First-principles data

Q: What does r2SCAN meta-GGA give for a neutral Ta vacancy in Ta4AlSi (space group P4/mcc) (24-atom cell)?
A: The average DOS within approximately ±0.4 eV of the Fermi level is 0.533 states/eV per atom.

Q: What does DFT-LDA give for Sc3RuGa2Al3 (space group P-62m)?
A: The average DOS within approximately ±0.4 eV of the Fermi level is 0.586 states/eV per atom.

Q: What does r2SCAN meta-GGA give for neutral V_{Sb} in hexagonal PtSbSr (space group P-6m2) (24-atom host supercell)?
A: The average DOS within approximately ±0.4 eV of the Fermi level is 0.481 states/eV per atom.

Task: estimate the DFT (PBEsol) result for neutral Sn_{Rh} (10-fold site) in tetragonal Rh5Sn7 (space group I4mm) (36-atom host supercell).
Answer: average DOS within approximately ±0.4 eV of the Fermi level 0.361 states/eV per atom

Task: estimate the r2SCAN meta-GGA result for a neutral In vacancy in TiVInC (space group P63mc) (32-atom cell) (remark: doubtful: the cells may be in different spin or electronic states, so their differences needn't come from the stated change).
Answer: average DOS within approximately ±0.4 eV of the Fermi level 0.512 states/eV per atom and net spin magnetisation per cell 5.415 μB

Q: What does r2SCAN meta-GGA give for neutral V_{Ag} in tetragonal Ag2Al2Ba (space group I4/mmm) (25-atom host supercell)?
A: The average DOS within approximately ±0.4 eV of the Fermi level is 0.517 states/eV per atom.

Task: estimate the r2SCAN meta-GGA result for neutral Co_{Al} (next to 8 Al and 4 Co) in hexagonal Al5Co2 (space group P63/mmc) (28-atom host supercell).
Answer: average DOS within approximately ±0.4 eV of the Fermi level 0.392 states/eV per atom, degree of spin polarisation around E_F -15.32 %, net spin magnetisation per cell 2.656 μB and largest on-site spin moment 1.655 μB

Q: What does HSE06 hybrid DFT give for Ti_{Zr} in monoclinic Au6MgZr (space group C2/m) (1/4 substitution)?
A: The average DOS within approximately ±0.4 eV of the Fermi level is 0.299 states/eV per atom.

Task: estimate the WC result for tetragonal Pt5Rh3 (space group I4/mmm).
Answer: average DOS within approximately ±0.4 eV of the Fermi level 1.613 states/eV per atom

Task: estimate the HISS result for a neutral Sc vacancy in MgScNb2N4 (space group P2/m) (32-atom cell).
Answer: average DOS within approximately ±0.4 eV of the Fermi level 0.225 states/eV per atom

Task: estimate the vdW-DF3-opt1 result for tetragonal NiTa (space group P4/mmm).
Answer: average DOS within approximately ±0.4 eV of the Fermi level 0.914 states/eV per atom

Task: estimate the DFT (PBEsol) result for W_{Cu} in copper(II) molybdate-III (1/4 substitution) (remark: not the ground state; doubtful).
Answer: average DOS within approximately ±0.4 eV of the Fermi level 0.284 states/eV per atom, net spin magnetisation per cell 0.000 μB and largest on-site spin moment 0.000 μB